DFT results

1. one Ne atom on free-standing monolayer 1H-WS2 with two S vacancies, one in each face and as close as they can be, permeation TS: r2SCAN+rVV10 (remark: bonds of the sheet break open; new bonds form within the sheet) largest harmonic wavenumber from the guest-only partial Hessian (sheet frozen) 320 cm^-1, guest harmonic frequency ω (mode 2 in descending order, sheet held rigid) 166 cm^-1
2. α-cristobalite SiO2(101) with 4.9 single silanols per nm², band of the rock of CH3 bonded to N (mixed with the bend of CH bonded to two C and Hf; the 3rd highest in wavenumber of 3 such; 4 modes per cell) at the reacting site after the step O-H* + HfCp(NMe2)3 → O-Hf(C5H5)(NMe2)2* + HNMe2, 1.6 nm² cell: r2SCAN+rVV10 (remark: such values missed their lab check in r2SCAN+rVV10; the product may have lower forms) intensity-weighted harmonic frequency ΣI_iω_i/ΣI_i 1082 cm^-1, harmonic freq. (deuterated, H → D) 828 cm^-1
3. Cu2O(100) with 5.6 bridging OH per nm² (a model of copper's native oxide), reaction C4H10O3P* + H2O → BuPO3H2 + OH* at a full inhibitor layer of butylphosphonic acid (bound by BuPO3H2 + OH* → PC4H10O3* + H2O; 5.6 per nm²), 1.43 nm² cell, gas at 10 Pa: transition-state theory on optB88-vdW//r2SCAN+rVV10 (remark: r2SCAN+rVV10 missed its lab check on layers' densities and losses; a higher saddle may lie on the way) Arrhenius activation energy for reaction from the adsorbed state (250 °C) 1.30 eV, common logarithm of the forward reaction rate coefficient (per second, from the adsorbed state) at 250 °C -2.7, lg(k_rev/s⁻¹), T = 250 °C 9.4, log10 of the reaction probability per surface collision at 250 °C -15.8
4. InGaZnO4 in the amorphous state, In atom (neighbours O at 2.08, 2.10, 2.13, 2.15 and 2.16 Å; nearest metal Zn at 2.94 Å; 4.05 Å from the defect) at interstitial H (charge 0; as H on metal; nearest metals Zn at 1.6 Å, In at 2.0 Å, Zn at 2.5 Å, Zn at 2.7 Å and Ga at 3.0 Å): HSE06 on r2SCAN geometries (remark: a learned potential made the glass; the structure isn't a minimum in HSE06; this method's Ga and In couplings were 30 to 70% too small in two measured radicals; the isotropic part lacks core polarization; this form is never the stable one in HSE06) isotropic hyperfine constant A_iso of ¹¹⁵In -39.8 MHz, principal ¹¹⁵In hyperfine coupling constant of least magnitude -38.4 MHz, ¹¹⁵In hyperfine interaction along the principal axis of second-strongest coupling -40.1 MHz, ¹¹⁵In hyperfine interaction along the principal axis of strongest coupling -41.0 MHz
5. clean p(2×2)-reconstructed Si(100) surface with buckled dimers, etch step CH3Cl(g) → CH3 (on 1 Si) + Cl (on 1 Si) (CH3Cl breaking its C-Cl bond), lateral cell area of 1.18 nm²: rev-vdW-DF2//r2SCAN+rVV10 (remark: not checked against measurements; its electronic state is in doubt) E_rxn at the lowest-energy site found, separated reactants → product -2.96 eV
6. gaseous Mn(MeCp)(CO)3, name: tricarbonyl(methylcyclopentadienyl)manganese: PBE0-D3(BJ)//ωB97X-D3(BJ) (remark: not checked against measurements; the double hybrid and the other functionals disagree) IE_v 7.81 eV
7. β-Ga2O3:F (C2/m, [F] = 9.5×10²⁰ cm⁻³, on 1.67% of O sites), charge-neutral periodic doping, site bonded to 3 gallium atoms (1 tetrahedral), cell fixed to the undoped r2SCAN lattice, dopant site symmetry m, no spin-orbit interaction: LAK on r2SCAN geometries (remark: not checked against measurements; another form is close in energy, and other methods may prefer it) band velocity at the Fermi surface normalized to the undoped band's (corrected for the dopant array's band folding) 1, spectral weight of the band crossing E_F after unfolding 98 %, relative F weight in the band's Fermi-surface states 0.7 %, host band weight on the substitution site before doping (at the Fermi surface) 0.8 %
8. reactant complex of the gas-phase ligand exchange Rh(acac)(cod) + Al(CH3)3 → Rh(CH3)(cod) + Al(acac)(CH3)2, singlet; acac: acetylacetonate, cod: 1,5-cyclooctadiene: ωB97X-D3(BJ) Al-O bond distance (bond that forms during the reaction) 1.98 Å, Mayer bond order for the aluminum–oxygen bond established in the course of the reaction 0.40
9. niobium arsenide in I4_1md, freestanding 1.18 nm (001) film, asymmetric slab of 8 atomic layers, ordered F adlayer (8.3 atoms/nm²) on the Nb-terminated top surface: DFT (r2SCAN) (remark: not checked against measurements; for the clean film: magnetic here, unlike the bulk, perhaps spuriously) surface binding energy per adsorbed F atom with respect to ½ F2 (negative if favourable, not ZPE-corrected) -4.64 eV
10. ZnTe in F-43m, slip by 1/2[1-10] on (111), in the glide set: HSE06 on r2SCAN geometries (remark: not checked against measurements) γ_usf with in-plane atomic positions held fixed and relaxation along the plane normal 2023 mJ/m²
11. aqueous [In(C2H4NO2)(H2O)4]²⁺, octahedral, singlet, ligand bound by 1 O on N and 1 carbonyl O, protonated at amide N; ligand, in any protonation state: acetohydroxamate: B3LYP-D4/C-PCM with no outer waters bond length from In to the ligand's O on N 2.135 Å, bond length from In to the ligand's carbonyl O 2.170 Å, length of the shortest In–OH₂ bond 2.205 Å, longest In–water bond distance 2.240 Å
12. reaction Ru(chd)(CO)3* + O* → Ru(CO)3* + cyclo[CH(O)CH2CH2CHCHCH]* on Ru(0001) precovered with 7.5 O per nm², 1.59 nm² cell, chd: 1,3-cyclohexadiene: harmonic transition-state theory on optB88-vdW//rev-vdW-DF2 (remark: the same calculation in rev-vdW-DF2 missed its lab check on clean surfaces' barriers; the barrier may be too high, as the path starts above the reactants' lowest state; only an estimate, as no saddle converged; may be too fast, as any rise to the separated fragments isn't counted) log10(k_f/s⁻¹) at 200 °C, per site at unit coverages -18.4, log10(k_f/s⁻¹) at 300 °C, per site at unit coverages -12.5, log10(k_f/s⁻¹) at 400 °C, per site at unit coverages -8.3
13. am-Al2O3 with a surface OH concentration of 7.2 per nm², C atom (bonded to 3 H and N; one of 4 alike) of intact adsorbed SiH2(NMe2)2, θ = 0.90 nm⁻²: HSE06 ΔSCF on r2SCAN+rVV10 geometries (remark: its lab check passed, but had no case like this; one small patch, and a learned potential made the glass; the surface is metastable, as it has a lower form) C 1s binding energy (referenced to the vacuum level of the adsorbate-free surface, calibrated to one measured line) 291.16 eV
14. ionization equilibrium [MoO3F(H2O)]⁻ ⇌ H⁺ + [MoO3F(OH)]²⁻ in water: ωB97M-V/SMD//B3LYP-D4 with no outer waters and a literature proton hydration energy (remark: this method missed its lab check; the method's mean absolute error on like measurements is 4.1 log units) −log K_a at 25 °C 10.2, standard reaction Gibbs energy at 25 °C 58.1 kJ/mol
15. near-interfacial O_i defect in an a-SiO2/a-InGaZnO4 stack, 1.7 Å into the amorphous InGaZnO4 from interface 2, bonded to 1 O at charge +2, bonded to 1 Ga + 1 In + 1 Zn at charge -2: HISS (remark: one site in one model; the glass itself may hold the carrier; not converged with the cell's size; the same calculation in HSE06 missed its lab check) (+2/+1) charge transition level above the a-InGaZnO4 VBM 0.72 eV, (0/-2) charge transition level above the a-InGaZnO4 VBM 2.66 eV
16. bare Cu(111) surface, reaction MoO2Cl2 → MoO2Cl* + Cl* at a full inhibitor layer of acetic acid (bound by AcOH → C2H3O2* + ½ H2; 6.7 per nm²), less one molecule per cell,, lateral cell area: 1.48 nm²: optB88-vdW//r2SCAN+rVV10 (remark: not checked against measurements; the inhibitors move aside, over an unknown barrier) reaction energy with the products still adsorbed, referenced to the separated reactants -0.95 eV
17. the reaction Mo(N(CH3)2)4(g) + 3 CH3CH2OH(g) → Mo(s) + HN(CH3)2(g) + 3 CH3CHO(g) + 3/2 C2H2(g) + 3 HCN(g) + 17/2 H2(g): RPBE//rev-vdW-DF2 (remark: this method missed its lab check, putting depositions too far uphill) E_elec(products) − E_elec(reactants) 9.99 eV, ΔG at 200 °C with each gas at 1 bar -0.93 eV, ΔG at 300 °C with each gas at 1 bar -2.74 eV, ΔG at 400 °C with each gas at 1 bar -4.56 eV
18. Pca2₁ ZrO2 with 3.12% Be on cation sites, compensated by vacancies on 1.56% of O sites, (001) film, ε_xx = ε_yy = 0%, single SQS cell (Zr31BeO63): DFT (LDA) (remark: not checked against measurements) a lattice parameter 5.208 Å, b lattice parameter 5.034 Å, c lattice parameter 5.027 Å
19. amorphous HfO2 film surface with an areal OH density of 6.7/nm², (cyclopentadienyl)tris(dimethylamido)hafnium adsorbed on a full inhibitor layer of butylamine (bound by BuNH2 + OH* → C4H10N* + H2O; 4.2 per nm²), surface cell area 1.19 nm², p = 10 Pa: transition-state theory on HSE06-D3(BJ)//r2SCAN+rVV10 (remark: not checked against measurements; one patch of a glass that a learned potential made; with estimated vibrations) log₁₀ of the equilibrium fractional surface coverage of the undissociated molecule at 250 °C, reactions excluded -8.0
20. surface decomposition of Rh(C2H4)* to Rh* + C2H4* over Rh(111): rev-vdW-DF2 (remark: this method missed its lab check) activation energy from the adsorbed reactant 0.52 eV
21. a free-standing (111) film of 5 cation layers cut from monoclinic (P21/c) Hf0.5Zr0.5O2, Hf and Zr in alternate planes, with 3 NH3 taken up on each face per 49 Å² cell: r2SCAN+rVV10 (remark: not checked against measurements; sensitive to the arrangement of H) cation layer 1 effective coordination number (layers numbered from the higher-vacuum-level side) 6.4, cation layer 2 effective coordination number (layers numbered from the higher-vacuum-level side) 6.6, cation layer 3 effective coordination number (layers numbered from the higher-vacuum-level side) 6.7, cation layer 4 effective coordination number (layers numbered from the higher-vacuum-level side) 6.7, cation layer 5 effective coordination number (layers numbered from the higher-vacuum-level side) 6.3
22. β-Si3N4(0001) with 6.0 OH and 6.0 NH per nm², (ethylcyclopentadienyl)(pyrrolyl)ruthenium adsorbed, 1.50 nm² cell, gas at 10 Pa: transition-state theory on HSE06-D3(BJ)//r2SCAN+rVV10 (remark: not checked against measurements; the slab has a lower form) log₁₀ of the equilibrium fractional surface coverage of the undissociated molecule at 250 °C, reactions excluded -4.4
23. wurtzite gallium(III) nitride, (V_Ga–Al_Ga) defect complex, charge 0, spin 3/2, about Cs symmetry, nucleus: Ga with 4 N at 1.92 to 1.96 Å, 1.92 Å from the atom with the most spin, mean of 2 alike, the higher in isotropic coupling's size of 2 such: r2SCAN on HSE06 geometries ⁶⁹Ga quadrupolar coupling constant C_Q 8.31 MHz, spin-up minus spin-down electron count in the atom's Voronoi cell -0.005 electrons
24. reaction [TaO(OH)3(H2O)2] + C2H4O3 ⇌ [Ta(C2H2O3)(OH)3(H2O)] + 2 H2O in aqueous solution, ligand, in any protonation state: glycolate: ωB97M-V/C-PCM//B3LYP-D4 with no outer waters (remark: not checked against measurements, and ωB97M-V/SMD's mean absolute error on binding constants is 8.1 log units) log K value for the reaction at 25 °C 11.6
25. As2Se3 in C2/m, Ga on As's site, on the 4i site with 6 Se neighbours at a mean 2.68 Å, with the pure elements as reservoirs: rev-vdW-DF2 with HSE06 band edges (remark: not checked against measurements) midgap formation energy -0.73 eV, lowest-formation-energy charge state at midgap 0.00 e
26. NaSn2As2 in R-3m, r2SCAN structure: r2SCAN + Boltzmann transport with a constant mean free path (remark: this method missed its lab check; without dispersion, so weakly bound layers or chains may lie too far apart; the mean Hall coefficient's sign depends on the scattering that is assumed; so anisotropic that a polycrystal's value can lie far from the mean) ordinary low-field Hall coefficient R_H for B ∥ a at 295 K (negative for electrons) 7.57 ×10⁻¹⁰ m³/C, initial slope dρ_H/dB of the ordinary Hall resistivity at 295 K for B ∥ c (negative if electron-like) 2.11 ×10⁻¹⁰ m³/C, ordinary ⟨R_H⟩ (295 K, B → 0, orientation average) 5.75 ×10⁻¹⁰ m³/C
27. aqueous cleavage of the B-O bond of B(OH)2-OSi(OH)3 (a cluster model of borosilicate glass) by HF with H3PO4, extra explicit H2O: 3, etchant: 1 mol/L, preassociated, mechanism: associative: LC-ωPBE-D3(BJ)/SMD//B3LYP-D4 (remark: this method missed its lab check) ΔG(separated reactants → reactant complex) at 25 °C 26.0 kJ/mol, Gibbs free energy of the first transition state (B-F bond formation) relative to the separated reactants at 25 °C 41.6 kJ/mol, Gibbs free energy of the first intermediate (adduct) relative to the separated reactants at 25 °C 15.5 kJ/mol, G(TS2) − G(separated reactants) for H transfer at 25 °C 25.8 kJ/mol, Gibbs free energy of the second intermediate (adduct) relative to the separated reactants at 25 °C 28.3 kJ/mol, ΔG(separated reactants → B-O cleavage TS3) at 25 °C 54.3 kJ/mol
28. gas-phase ion-pair formation e⁻ + HfCl3(OtBu) → HfCl3⁻ + OtBu⁺ (rearranged) + e⁻: ωB97M-V//ωB97X-D3(BJ) (remark: not checked against measurements) thermodynamic threshold (T = 0 K) 10.02 eV
29. HfSiO4 on (001) silicon, Si atom (bonded to 4 Si at 2.35 to 2.36 Å; 8.6 Å into the Si from the interface) in a stack: HSE06 ΔSCF (remark: atoms' shifts narrowly missed their lab check; one small model of the interface; the frozen core made Si's shifts 12% too large in test molecules) ΔE_B(Si 2p) referenced to the average line position inside the silicon -0.01 eV
30. B3-type GaN with cation-site occupancies of 25% Mg and 12.5% Ta, 0 GPa, Ga30Mg12Ta6N48 quasirandom supercell, single configuration: r2SCAN+rVV10 (remark: not checked against measurements) ΔE relative to wurtzite 62.1 meV per formula unit
31. amorphous InGaZnO_x (In/Ga/Zn molar ratio 10/1/1), O atom (bonded to 4 In; 3.27 Å from the defect) at an O vacancy holding one H (charge +1; as H on metal; the missing O was bonded to 3 In; nearest metals In at 2.1 Å, In at 2.2 Å, In at 2.3 Å, In at 3.5 Å and In at 3.8 Å): DFT (r2SCAN) (remark: not checked against measurements; a learned potential made the glass; without the cell's charged background, about 0.2 eV higher per unit of positive charge; with the core hole its sign may differ) O 1s BE shift (initial state only) vs. mean O BE of the defect-free film 0.30 eV, initial-state chemical shift of the O 1s XPS binding energy from the same atom's defect-free value 0.15 eV
32. the reaction CH2NCH2* → CH2N* + CH2* on Si-terminated NiSi2(111): r2SCAN+rVV10//rev-vdW-DF2 (remark: the same calculation in rev-vdW-DF2 missed its lab check) activation energy from the adsorbed reactant 1.61 eV